DFT results

With rev-vdW-DF2, we obtain for an ordered monolayer of the amine C10H6F17N (R-NH2 → RNH2*, R = 1H,1H,2H,2H-perfluorodecyl) on (100) face of bare copper (molecular coverage 3.16 nm⁻², 1 per periodic cell) (remark: this kind of calculation missed its lab check; such tilts were far too large) a tail-group tilt (from surface normal) of 44 deg.
Calculations on an ordered monolayer of the carboxylic acid C12H24O2 (R-COOH → RCOO* + H*, R = undecyl, H* on a surface anion) on bare GaN(101̄0) surface (molecular coverage 3.04 nm⁻², 1 per periodic cell) with rev-vdW-DF2 (remark: this kind of calculation missed its lab check; such tilts were far too large) yield a tail-group tilt (from surface normal) of 55 deg.
Calculations on an ordered monolayer of the phosphonic acid C12H27O3P (R-PO(OH)2 → RPO3H* + ½ H2, R = dodecyl) on (111) face of bare nickel (molecular coverage 3.21 nm⁻², 1 per periodic cell) with rev-vdW-DF2 (remark: this kind of calculation missed its lab check; such tilts were far too large) yield a tail-group tilt (from surface normal) of 56 deg.
Calculations on an ordered monolayer of the carboxylic acid C19H38O2 (R-COOH → RCOO* + H*, R = octadecyl, H* on a surface anion) on clean wurtzite ZnO(101̄0) (molecular coverage 2.98 nm⁻², 1 per periodic cell) with rev-vdW-DF2 (remark: this kind of calculation missed its lab check; such tilts were far too large) yield a tail-group tilt (from surface normal) of 57 deg.
Calculations on an ordered monolayer of the phosphonic acid C6H7O3P (R-PO(OH)2 → RPO3H* + ½ H2, R = phenyl) on pristine Ta-terminated θ-TaN (0001) surface (molecular coverage 3.36 nm⁻², 1 per periodic cell) with rev-vdW-DF2 (remark: this kind of calculation missed its lab check; such tilts were far too large; a packing that reacted further is lower, so the layer may not last) yield a tail-group tilt (from surface normal) of 1 deg.
Calculations on an ordered monolayer of the aminosilane C16H37NSi (O-H* + R-SiMe2(NMe2) → O-SiMe2R* + HNMe2, R = dodecyl) on hydroxylated monoclinic HfO₂(1̄11) with 2.3 terminal and 2.3 bridging OH per nm² (molecular coverage 2.29 nm⁻², 1 per periodic cell) with rev-vdW-DF2 (remark: this kind of calculation missed its lab check; such tilts were far too large) yield a tail-group tilt (from surface normal) of 66 deg.
Calculations on an ordered monolayer of C6H6O (R-OH → RO* + ½ H2, R = phenyl) on bare Al(111) (3.63 molecules per nm², 1 per cell) with rev-vdW-DF2 (remark: this kind of calculation missed its lab check; such tilts were far too large) yield a tail-group tilt (from surface normal) of 46 deg.
With rev-vdW-DF2, we obtain for an ordered monolayer of the amine C12H27N (R-NH2 → RNH2*, R = dodecyl) on bare WC(0001), ending in W (molecular coverage 4.55 nm⁻², 1 per periodic cell) (remark: this kind of calculation missed its lab check; such tilts were far too large) a tail-group tilt (from surface normal) of 37 deg.
With rev-vdW-DF2, we obtain for an ordered monolayer of the carboxylic acid C13H23F3O2 (R-COOH → RCOO* + H*, R = 12,12,12-trifluorododecyl, H* on a surface anion) on bare anatase TiO2(101) (2.58 molecules per nm², 1 per cell) (remark: this kind of calculation missed its lab check; such tilts were far too large) a tail-group tilt (from surface normal) of 62 deg.
With rev-vdW-DF2, we obtain for an ordered monolayer of the carboxylic acid C13H26O2 (R-COOH → RCOO* + ½ H2, R = dodecyl) on (111) face of bare iridium (molecular coverage 3.93 nm⁻², 1 per periodic cell) (remark: this kind of calculation missed its lab check; such tilts were far too large) a tail-group tilt (from surface normal) of 48 deg.
Calculations on an ordered monolayer of the carboxylic acid C19H38O2 (R-COOH → RCOO* + H*, R = octadecyl, H* on a surface anion) on clean monoclinic ZrO₂(001) (molecular coverage 3.73 nm⁻², 1 per periodic cell) with rev-vdW-DF2 (remark: this kind of calculation missed its lab check; such tilts were far too large; includes a rearrangement of the surface) yield a tail-group tilt (from surface normal) of 49 deg.
With rev-vdW-DF2, we obtain for an ordered monolayer of the phosphonic acid C18H39O3P (R-PO(OH)2 → RPO3H* + ½ H2, R = octadecyl) on (110) face of bare tungsten (molecular coverage 3.54 nm⁻², 1 per periodic cell) (remark: this kind of calculation missed its lab check; such tilts were far too large) a tail-group tilt (from surface normal) of 50 deg.